DFT results

formula & space group & case & method & result & experiment \\
\hline
Al2GaBN4 & Pm & - & PBE & lowest optical phonon at the zone centre (negative if imaginary) -158.2 cm⁻¹; mean electronic relative permittivity 5.058; long-wavelength refractive index (mean over directions) 2.249 & - \\
Sn2Ni3Ag2 & C2/m & - & PBE & volume 17.6 Å³ per atom & - \\
MoW & Cmmm & -1.5% equibiaxial strain in (001) & PBEsol & density of states within about 0.2 eV of the Fermi level 0.535 states/eV per atom; mean Fermi velocity 7.913 10⁵ m/s; mean in-plane stress, positive in tension -8.331 GPa & - \\
Sc3InN4 & C2/m & +2.25% biaxial strain in the (001) plane & PET-OMat-S (machine-learned potential) & volume 12.3 Å³ per atom & - \\
rutile tin(IV) oxide & - & +0.8% equibiaxial strain in (001) & r2SCAN & mean electron effective mass 0.22 electron masses & unstrained SnO2 (P42/mnm): electron mass = 0.3 m_e (density-of-states) \\
Fe2CoNi & P2/m & +1% uniaxial strain along [010] & EAM (force field) & energy relative to the unstrained cell 0.471 meV/atom; uniaxial stress, positive in tension 1.370 GPa & - \\
Rb4HCl3 & P4/mmm & - & PET-MAD-S 1.6 (machine-learned potential) & volume 34.8 Å³ per atom & - \\
Ga2PBr & P4/mmm & - & r2SCAN+rVV10 & density of states within about 0.2 eV of the Fermi level 0.291 states/eV per atom; mean Fermi velocity 8.492 10⁵ m/s & - \\